Calculated properties

r2SCAN ΔSCF on r2SCAN+rVV10 geometries run on OH-terminated amorphous SiO₂ (4.1 OH nm⁻²), C atom (in C8H18N2W; bonded to 3 H and C; one of 6 alike) of the adsorbed product of the step O-H* + O-W(NtBu)2(NMe2)* → (O)2W(NtBu)2* + HNMe2 (earlier: W(NtBu)2(NMe2)2 binds at O-H and loses NMe2 as HNMe2), adsorbate coverage of 0.69 per nm² (remark: not checked against measurements; one small patch, and a learned potential made the glass; the surface is metastable, as it has a lower form; the product may have lower forms) finished: core-level C 1s binding-energy shift (relative to C bonded to 3 H and C in gaseous W(NtBu)2(NMe2)2) = -0.05 eV, initial-state part of the C 1s shift (relative to C bonded to 3 H and C in gaseous W(NtBu)2(NMe2)2) = 0.46 eV, final-state (screening) part of the C 1s shift (relative to C bonded to 3 H and C in gaseous W(NtBu)2(NMe2)2) = -0.51 eV